DFT results

| Crystal | Case | Method | Remark | IP [eV] |
|---|---|---|---|---|
| GeBiSbTe4 | sheet | DFT-PBE | - | 5.05 |
| indium(II) telluride | sheet | optB88-vdW | - | 5.61 |
| BiAsS$_{3}$ | sheet | DFT-PBE | - | 6.18 |
| In6SSe4Te | 2D sheet, +3.2% uniaxial strain in its plane, at right angles to a shortest lattice vector | DFT-PBEsol | doubtful | 5.59 |
| ScSbSeTe$_{2}$ | sheet | DFT-PBE | doubtful | 5.73 |
| WMoS$_{4}$ | sheet | DFT-PBEsol | - | 5.86 |
| WAsBr | sheet, biaxially strained in plane by +0.5% | rev-vdW-DF2 | doubtful | 5.83 |
| WMoO$_{6}$ | sheet | DFT-PBEsol | doubtful | 8.82 |
| molybdenum(IV) telluride | sheet, +0.8% in-plane uniaxial strain perpendicular to the shortest lattice vector | DFT (LDA) | - | 5.11 |
| scandium sesquitelluride | sheet | DFT-PBEsol | - | 5.20 |
| SnSb$_{2}$S$_{2}$Te$_{2}$ | sheet | rSCAN | doubtful: the k-points may have missed a band edge, or a crossing of bands | 5.37 |
| TiPtS$_{3}$Se | sheet | DFT (r2SCAN) | doubtful | 6.32 |